Simulation summary

the (11-20) ordered InP0.4As0.6 surface [#160] (film thickness 8.5 Å) was studied in DFT (LDA) (remark: doubtful: it includes the strain energy of another functional's geometry), where its γ_surf equals 0.7 J/m^2. the (100) FeB-type titanium monosilicide surface [#62] (film thickness 9.7 Å) was studied in DFT (PBEsol), where its γ_surf equals 2.6 J/m^2. the (101) PtRh surface [#123] (film thickness 20.3 Å) was studied in r2SCAN+SOC (remark: doubtful: it includes the strain energy of another functional's geometry), where its γ_surf equals 2.0 J/m^2. the (11-20) AlInPSb surface [#156] (film thickness 8.5 Å) was studied in DFT (PBE), where its γ_surf equals 0.2 J/m^2. Within PET-OMat-S (machine-learned potential), the (10-10) VTa2C3 surface [#164] (film thickness 10.8 Å) is found to have a γ_surf of 3.0 J/m^2. The (0001) surface of ilmenite-type ZnSnO3 [R-3] (9.4 Å film) was studied in SevenNet-l3i5 (machine-learned potential), where its γ_surf equals 0.3 J/m^2. the (11-20) β-tungsten silicide surface (film thickness 9.9 Å) was studied in DFT (PBEsol), where its γ_surf equals 2.3 J/m^2. Within DFT (PBE), the (10-11) Cu3Ni2 surface [#166] (film thickness 4.4 Å) is found to have a γ_surf of 1.9 J/m^2. Within DFT (PBEsol), the (11-20) ordered Mg0.5Zn0.5O surface [#166] (film thickness 7.6 Å) (remark: doubtful: it includes the strain energy of another functional's geometry) is found to have a γ_surf of 2.2 J/m^2. the (11-20) hexagonal cadmium(II) sulfide surface (film thickness 6.3 Å) was studied in DFT (PBE), where its γ_surf equals 0.3 J/m^2. The (001) surface of monoclinic HfO2 [P21/c] (10.3 Å film) was studied in LAK (remark: doubtful: it includes the strain energy of another functional's geometry), where its γ_surf equals 1.6 J/m^2. Within DFT (LDA), the (001) NaCl-type hafnium monocarbide surface (film thickness 6.9 Å) is found to have a γ_surf of 2.1 J/m^2. Experimentally, HfC (phase not stated) has a mean surface energy of 1.825 J/m² (1773 K, multiphase equilibrium). Within DFT (PBE), the (001) surface of Ni (nickel) [#225] (film thickness 19.3 Å) is found to have a γ_surf of 2.2 J/m^2. In the lab, Ni (Fm-3m) shows a mean surface energy of 1.73 J/m². The (001) surface of AlN (aluminium nitride) [#225] (film thickness 8.1 Å) was studied in rSCAN (remark: doubtful: it includes the strain energy of another functional's geometry), where its γ_surf equals 1.5 J/m^2. the (110) B2 FeCo surface (film thickness 6.0 Å) was studied in revPBE (remark: doubtful: it includes the strain energy of another functional's geometry), where its γ_surf equals 2.5 J/m^2. Within SevenNet-0 (machine-learned potential), the (110) rutile-type iridium dioxide surface (film thickness 6.4 Å) is found to have a γ_surf of 0.9 J/m^2. the (11-20) AlGaNP surface [#156] (film thickness 8.7 Å) was studied in DFT (LDA) (remark: doubtful: it includes the strain energy of another functional's geometry), where its γ_surf equals 0.6 J/m^2. Within PET-OMat-S (machine-learned potential), the (11-20) PbSiC2 surface [#156] (film thickness 6.8 Å) is found to have a γ_surf of 1.0 J/m^2. the (10-10) NiAs-type chromium monoantimonide surface (film thickness 10.4 Å) was studied in DFT (PBEsol) (remark: doubtful: it includes the strain energy of another functional's geometry), where its γ_surf equals 1.2 J/m^2. The (001) surface of CoSbS (cobalt sulfoantimonide) [#198] (film thickness 8.8 Å) was studied in SevenNet-l3i5 (machine-learned potential), where its γ_surf equals 0.6 J/m^2. Within PET-MAD-S 1.6 (machine-learned potential), the (11-20) Al3CuPt surface [#156] (film thickness 4.2 Å) is found to have a γ_surf of 1.4 J/m^2. the (100) MoGeSi surface [#62] (film thickness 6.2 Å) was studied in DFT (PBE) (remark: doubtful: it includes the strain energy of another functional's geometry), where its γ_surf equals 2.0 J/m^2. Within DFT (PBEsol), the (10-10) CdPb2S2Se surface [#164] (film thickness 10.7 Å) is found to have a γ_surf of 0.5 J/m^2. Within DFT (r2SCAN), the (100) surface of LaPd2Sb2 [P4/nmm] (9.2 Å film) (remark: doubtful: it includes the strain energy of another functional's geometry) is found to have a γ_surf of 0.7 J/m^2. Within MACE-MPA-0 (machine-learned potential), the (010) NbTiSi4 surface [#38] (film thickness 7.0 Å) is found to have a γ_surf of 2.1 J/m^2. The (100) surface of Sn [Imma] (11.5 Å film) was studied in DFT (PBEsol) (remark: doubtful: it includes the strain energy of another functional's geometry), where its γ_surf equals 0.5 J/m^2. In the lab, Sn (I41/amd) shows a mean surface energy of 0.685 J/m² (in Sn vapour, wire stretching). Within PET-MAD-S 1.6+D3(BJ) (machine-learned potential), the (101) ordered Sr0.5Ca0.5F2 surface [#123] (film thickness 12.9 Å) is found to have a γ_surf of 0.6 J/m^2. Within DFT (r2SCAN), the (11-20) WC-type molybdenum mononitride surface (film thickness 7.1 Å) (remark: doubtful: it includes the strain energy of another functional's geometry) is found to have a γ_surf of 2.1 J/m^2. Within rSCAN, the (101) InKTe2 surface [#140] (film thickness 11.4 Å) (remark: doubtful: it includes the strain energy of another functional's geometry) is found to have a γ_surf of 0.3 J/m^2. Within vdW-DF-C09, the (100) Cs2FI surface [#127] (film thickness 4.4 Å) is found to have a γ_surf of 0.3 J/m^2. Within DFT (PBEsol), the (001) Ru2Mg3 surface [#213] (film thickness 3.4 Å) is found to have a γ_surf of 1.6 J/m^2. Within DFT (PBEsol), the (010) ordered Ga0.5Al0.5N surface [#8] (film thickness 6.3 Å) is found to have a γ_surf of 2.1 J/m^2.